SiH$_3$ adsorption on CoSi(100) terminated by both Co and Si, bearing 1.9 preadsorbed ethylcyclopentadienyl ligands per nm², periodic surface cell of 1.56 square nanometres | r²SCAN+rVV10//rev-vdW-DF2 (remark: the same calculation in rev-vdW-DF2 missed its lab check on clean surfaces; the slab's lower magnetic state isn't used; the clean surface's cell may differ in width) | change in adsorption energy relative to the clean surface (positive = weaker binding) -0.07 eV
AlH(hfac)/Cu(111), hfac: hexafluoroacetylacetonate | rev-vdW-DF2 | q$_{ads}$ (Bader) 0.40 e | work function change upon adsorption at one adsorbate per 1.41 nm² -0.19 eV | largest harmonic frequency of the adsorbed species 3162 cm-1
monoclinic HfO$_2$($\bar{1}$11), bare, reaction MeOH → OMe* + H* (dissociative adsorption), computational cell spanning 1.31 nm^2 | r²SCAN+rVV10 | vacuum-referenced highest occupied level of the unreacted slab -6.86 eV | energy of the slab's lowest unoccupied state relative to the vacuum level before reaction -2.34 eV | outward dipole moment of the cell at the transition state relative to the unreacted surface 0.15 e Å
NO adsorbed on the Ru(0001) surface precovered with 2.0 × 10^14 CH$_2$CHCHCH$_2$/cm², periodic surface cell of 1.02 square nanometres | RPBE//rev-vdW-DF2 (remark: the same calculation in rev-vdW-DF2 missed its lab check on clean surfaces) | adsorption energy E$_{ads}$ (negative = bound) -2.22 eV | change in adsorption energy relative to the clean surface (positive = weaker binding) -0.04 eV
Ga-Zn-O in the amorphous phase (Ga:Zn at. ratio 1:1), O atom (bonded to 2 Ga and 1 Zn; to 2 Ga and 2 Zn without the defect; 3.46 Å from the defect) at interstitial H (charge +1; as a hydroxyl; nearest metals Ga at 2.4 Å, Zn at 2.4 Å, Ga at 2.7 Å, Ga at 2.7 Å and Zn at 2.9 Å) | r²SCAN (remark: not checked against measurements; a learned potential made the glass; includes a lasting rearrangement of the glass; without the cell's charged background, about 0.2 eV higher per unit of positive charge; with the core hole its sign may differ) | O 1s binding energy shift in the initial-state approximation, relative to the O mean in the pristine film -0.01 eV | initial-state O 1s core-level shift (CLS) from the same atom's binding energy in the pristine structure 0.37 eV
HfN (Fm-3m), Os on N's site, rich limits set by the pure elements or spontaneous vacancies, ignoring other compounds | PBEsol on r²SCAN geometries (remark: not checked against measurements) | heat of solution of bulk osmium at the Hf-rich limit 5.36 eV | heat of solution of bulk osmium at the N-rich limit 7.26 eV
diamond-cubic Ge (Fd-3m), In on Ge's site next to a vacancy of Ge, net spin 1 μB at charge -2 and 0 μB at charge -3 | DD-r²SCAN (remark: it has rearranged away from the named sites; depends on the cell's size; such values missed their lab check) | vertical emission energy for radiative electron capture at charge state -2 0.11 eV | vertical absorption energy for exciting an electron from the defect at charge -3 to the conduction band 0.16 eV | vertical PL energy, valence band hole captured by the defect at q = -3 0.55 eV | vertical optical ionization energy, hole to the valence band, initial charge state -2 0.59 eV
V_O–F complex near the a-ZrO$_2$/a-Al$_2$O$_3$ interface, 0.1 angstroms inside the Al$_2$O$_3$ (amorphous) from interface 1 | HISS (remark: one site in one model; shallow levels aren't counted; the defect moves or rebonds away from this site; includes a wider rearrangement of the stack) | energetically favored charge state with the Fermi level at the top of the valence band of amorphous ZrO$_2$ 3 e | stable defect charge for the Fermi level at the bottom of the conduction band of amorphous ZrO$_2$ -1 e
interstitial O$_2$ in amorphous Ga-Zn-O (Ga:Zn = 5:1), relative to O$_2$ gas with E$_F$ at the conduction band minimum, for a void-adjacent site whose q = 0 configuration is triplet O$_2$ with neither O metal-bound | HSE06 (relaxed in HSE06) (remark: a learned potential made the glass; not checked against measurements, and a related check on crystals missed; without dispersion; one site in one model) | formation energy of the defect in the 0 charge state 0.97 eV | formation energy of the defect in the -1 charge state -0.57 eV | formation energy of the defect in the -2 charge state -1.44 eV
β-Si$_3$N$_4$, substitutional Mg on the Si site next to substitutional Ti on the Si site, N↑ − N↓ equivalent to 1 μB at q = -1 and 0 μB at q = -2 | DD-r²SCAN (remark: such barriers missed their lab check, and real ones can be far lower) | Marcus barrier height for hole trapping at the defect with charge -2 0.25 eV
reactant complex of the gas-phase abstraction Cu(P(CH3)3)Cp + CH3 → Cu(P(CH2)(CH3)2)Cp + CH4, spin multiplicity 2 | r²SCAN-D4//ωB97X-D3(BJ) (remark: not checked against measurements) | enthalpy minus the summed enthalpies of the isolated reactants, all at 298 K -5.5 kJ/mol
H-covered C(110) diamond, reaction H* + H* → H2(g) (recombinative desorption) at two bonded surface atoms (C-H and C-H), 1.07 nm² simulation cell | r²SCAN+rVV10 (remark: not checked against measurements) | reaction energy to the separated products 3.43 eV | reaction energy, final state = products on the surface before desorption 3.36 eV | energy of desorption of the gaseous product 0.07 eV